Computed values

| Crystal | Symmetry | System | Method | Remark | Result |
|---|---|---|---|---|---|
| (100) stannite CFTS surface | - | film thickness 8.1 Å | PBEsol+SOC | not the ground state | net magnetic moment μ 0.5 Bohr magnetons per atom |
| monoclinic Cs₄RhO₄ | #12 | - | mBEEF | - | largest atomic spin magnetic moment 1.626 Bohr magnetons |
| orthorhombic Sc₅PBi₃As | #44 | - | PET-OMat-S (machine-learned potential) | - | atomic volume 24 Å³/atom |
| Ti2In2N | R-3m | - | DFT-HSE06 | - | DOS near E_F (about ±0.2 eV) 0.422 states/eV per atom |
| (110) monoclinic RuSbAs surface | #14 | film thickness 12.4 Å | HISS+SOC | doubtful | computed energy gap 0.5 eV |
| (101̄0) hexagonal Sc₃GaO surface | #194 | film thickness 5.3 Å | DFT-HSE06 | - | workfunction 3.9 eV |
| tetragonal In₅Sn₃ | #123 | neutral indium vacancy (site 2 of 3), calculated in a cell of 32 atoms | DFT-PBEsol | doubtful | DOS near E_F (about ±0.4 eV) 0.473 states/eV per atom |
| (111) cubic Y₃Al surface | #221 | film thickness 10.9 Å | DFT-HSE06 | doubtful: it includes the strain energy of another functional's geometry | γ_surf 1.0 J/m^2 |
| (110) tetragonal Sc₂HfIn surface | #123 | film thickness 6.9 Å | HSE03+SOC | - | computed energy gap 0.0 eV |
| orthorhombic ordered Cd₀.₈Zn₀.₂S | #44 | - | DFT-PBEsol | - | atomic volume 24 Å³/atom |
| orthorhombic Cs₂AuP | #63 | - | PET-OMat-S+D3(BJ) (machine-learned potential) | - | elastic Debye temperature θ_D 111.6 K |
| monoclinic YSc₆InN₈ | #12 | oxygen dopant on a nitrogen site (next to 4 Sc and 2 Y), 1-in-16 replacement | DFT-HSE06 | - | substitution energy E_sub -2.9 eV |
| RhNiCuGa | - | (110) slab, thickness t ≈ 8 Å | DFT (LDA) | doubtful | DOS near E_F (about ±0.2 eV) 0.741 states/eV per atom |
| monoclinic Tl₄SiS₄ | #9 | mercury dopant on a thallium site (site 1 of 4), 1-in-16 replacement | rMS-RPBEl | doubtful: it includes the strain energy of another functional's geometry | substitution energy E_sub 1.3 eV |
| rhombohedral Ti₄Rh₃ | #148 | - | DFT-r2SCAN | - | DOS near E_F (about ±0.4 eV) 1.020 states/eV per atom |
| In6GaSb7 | P1 | neutral Ga interstitial, 28-atom cell, from the pure elements | optB88-vdW | doubtful: it includes the strain energy of another functional's geometry | formation enthalpy 1.3 eV |
| HfTi₂O | - | (100) slab, ca. 9 Å thick, in the ordered crystal's own setting, outermost Ti sites occupied by Ge | HSEsol+SOC | - | workfunction 4.4 eV |
| Sc6Te3SeS2 | C2/m | (010) surface, 5.8 Å film | HSE12s | - | DOS near E_F (about ±0.2 eV) 0.558 states/eV per atom |
| tetragonal Hf₂IrRhAs₂ | #115 | - | optB88-vdW | - | atomic volume 19 Å³/atom |
| Ca2CoTeO6 | P21/c | - | PBEsol+DMFT | - | maximum long-time d-shell magnetic moment in the paramagnetic phase 2.857 Bohr magnetons; largest instantaneous d-shell magnetic moment 2.884 Bohr magnetons |
| (010) monoclinic ordered MoSi₀.₅Ge₁.₅ surface | #8 | film thickness 4.9 Å | DFT (LDA) | doubtful: it includes the strain energy of another functional's geometry | γ_surf 2.3 J/m^2 |
| hexagonal Ti₃Cu₄Si₂ | #189 | neutral titanium on the copper site (12-fold site), calculated in a cell of 27 atoms | vdW-DF2 | - | DOS near E_F (about ±0.4 eV) 0.654 states/eV per atom |
| (110) cubic ZrAu₂Ga surface | #225 | film thickness 7.0 Å | GAM | - | workfunction 4.3 eV |
| (112̄0) hexagonal KCuTe surface | #187 | film thickness 15.4 Å | SevenNet-l3i5 (machine-learned potential) | - | γ_surf 0.3 J/m^2 |